- clean Si(100)-p(2×2) surface with asymmetric dimers, O atom (bonded to C, and to Si of the surface; O-C 1.20 Å, O-surface Si 1.95 Å) of intact adsorbed W(CO)6, coverage 0.85 × 10¹⁴ cm⁻²: HSE06 ΔSCF on r2SCAN+rVV10 geometries (remark: its lab check passed, but had no case like this; at best metastable, as a reacted form is lower; less sure, as electrons probably drifted into a level that the hole pulls down) core-level O 1s binding energy (from the vacuum level of the adsorbate-free surface, calibrated to one measured line) 538.63 eV